First-principles data

a CdTe(110)/CuInTe2(110) heterostructure was studied in r2SCAN+rVV10 with HSE06 band edges, where its VBO (CdTe relative to CuInTe2) equals -0.411 eV and its CBO (CdTe relative to CuInTe2) equals 0.0487 eV.
P-3m1 Nd2O3(0001) on Fm-3m PbTe(100) was studied in r2SCAN+rVV10 with HSE06 band edges (remark: 4f levels left out), where its VBO (Nd2O3 relative to PbTe) equals -2.41 eV and its CBO (Nd2O3 relative to PbTe) equals 2.48 eV.
R3m Ga3PO7(11-20) on F-43m CdTe(110) was studied in r2SCAN+rVV10 with HSE06 band edges, where its VBO (Ga3PO7 relative to CdTe) equals -2.64 eV and its CBO (Ga3PO7 relative to CdTe) equals 1.53 eV.
a hexagonal Si3N4(10-10)/MnPS3(001) heterostructure was studied in r2SCAN+rVV10 with HSE06 band edges, where its VBO (Si3N4 relative to MnPS3) equals 0.296 eV and its CBO (Si3N4 relative to MnPS3) equals 3.10 eV.
Within r2SCAN+rVV10 with HSE06 band edges, a Si(111)/RbHoO2(0001) heterostructure, fit 2 (remark: 4f levels left out) is found to have a VBO (Si relative to RbHoO2) of 0.154 eV and a CBO (Si relative to RbHoO2) of -3.79 eV.
a KZnF3(100)/InP(100) heterostructure, fit 2 was studied in r2SCAN+rVV10 with HSE06 band edges, where its VBO (KZnF3 relative to InP) equals -3.31 eV and its CBO (KZnF3 relative to InP) equals 1.68 eV.
F-43m AlSb(110) on R-3m RbTmO2(0001), fit 2 was studied in r2SCAN+rVV10 with HSE06 band edges (remark: 4f levels left out), where its VBO (AlSb relative to RbTmO2) equals -0.0852 eV and its CBO (AlSb relative to RbTmO2) equals -3.65 eV.
Fm-3m NaCl(100) on I-4 ZnIn2Te4(100) was studied in r2SCAN+rVV10 with HSE06 band edges, where its VBO (NaCl relative to ZnIn2Te4) equals -1.85 eV and its CBO (NaCl relative to ZnIn2Te4) equals 3.39 eV.